Simulation summary

Calculations on Na4H2Cl [R-3m] with r2SCAN+rVV10 yield a width of the transparency window above the lowest plasmon of 2.34 eV, a width of the hyperbolic energy window of 1.34 eV, a C* value in CIELAB colour space of 12, a CIE L* of 31, an a* of 0.00 and a b* value of -12.
Calculations on LiCuSb [R3̄m] with r²SCAN yield a width of the transparency window above the lowest plasmon of 0.00 eV, a width of the hyperbolic energy window of 0.00 eV, a C* value in CIELAB colour space of 48, a CIE L* of 73, an a* of 9 and a b* value of 48.
Calculations on KNaC₆Cl [R3m] with r2SCAN+rVV10 yield a width of the transparency window above the lowest plasmon of 1.03 eV, a width of the hyperbolic energy window of 1.78 eV, a C* value in CIELAB colour space of 56, a CIE L* of 74, an a* of -3 and a b* value of 56.
Calculations on K₅Sb₄ [C2/m] with r2SCAN+rVV10 yield a width of the transparency window above the lowest plasmon of 1.14 eV, a width of the hyperbolic energy window of 0.29 eV, a C* value in CIELAB colour space of 3, a CIE L* of 57, an a* of 3 and a b* value of 0.00.
Calculations on CaCuZnP₂ [P3m1] with r2SCAN+rVV10 yield a width of the transparency window above the lowest plasmon of 0.34 eV, a width of the hyperbolic energy window of 0.00 eV, a C* value in CIELAB colour space of 20, a CIE L* of 53, an a* of -17 and a b* value of -9.
With r²SCAN, we obtain for NbSbHS₂ [P6̄m2] a width of the transparency window above the lowest plasmon of 0.00 eV, a width of the hyperbolic energy window of 0.39 eV, a C* value in CIELAB colour space of 14, a CIE L* of 73, an a* of -4 and a b* value of 13.
Calculations on TlPbO₃ [R3c] with r²SCAN yield a width of the transparency window above the lowest plasmon of 0.40 eV, a width of the hyperbolic energy window of 0.11 eV, a C* value in CIELAB colour space of 11, a CIE L* of 45, an a* of -2 and a b* value of -10.
With r2SCAN+rVV10, we obtain for Rb₃C₆H₂ [R3̄m] a width of the transparency window above the lowest plasmon of 1.43 eV, a width of the hyperbolic energy window of 1.08 eV, a C* value in CIELAB colour space of 66, a CIE L* of 52, an a* of 39 and a b* value of 54.
Calculations on CaCuI [P3̄m1] with r2SCAN+rVV10 yield a width of the transparency window above the lowest plasmon of 0.00 eV, a width of the hyperbolic energy window of 0.46 eV, a C* value in CIELAB colour space of 21, a CIE L* of 51, an a* of 20 and a b* value of -5.
With r²SCAN, we obtain for SrMgBiSb [P4/nmm] a width of the transparency window above the lowest plasmon of 0.00 eV, a width of the hyperbolic energy window of 1.41 eV, a C* value in CIELAB colour space of 15, a CIE L* of 57, an a* of 1 and a b* value of -15.
Calculations on Ca₂YO₃ [C2/m] with r²SCAN yield a width of the transparency window above the lowest plasmon of 3.14 eV, a width of the hyperbolic energy window of 0.00 eV, a C* value in CIELAB colour space of 80, a CIE L* of 80, an a* of -5 and a b* value of 79.
With r²SCAN, we obtain for ZrHg₃ [Pm3̄m] a width of the transparency window above the lowest plasmon of 1.34 eV, a width of the hyperbolic energy window of 0.00 eV, a C* value in CIELAB colour space of 6, a CIE L* of 81, an a* of -4 and a b* value of 5.